Simulation summary

Within DFT (PBEsol), YInSc5N7 (Cm) (+1% isotropic strain within the (001) plane) is found to have a distance from Y to its farthest first-shell neighbor of 2.355 angstrom and a (001) out-of-plane strain of -0.582 %.